First-principles data

OFR2 predicts that LaAg2In [Fm-3m] has a density of states within about 0.4 eV of the Fermi energy of 0.455 states/eV per atom.